First-principles data

When Rh(C2H5)F5 adsorbed on Rh(111) is calculated with rev-vdW-DF2 (remark: some starts fell apart, so it may be short-lived), the minimum adsorbate–surface F–Rh distance is 1.99 Å, the d(Rh–C) in the adsorbate is 2.04 Å, the C–C bond length in the adsorbate is 1.51 Å and the r_max(Rh–F), adsorbate-internal bonds is 2.29 Å.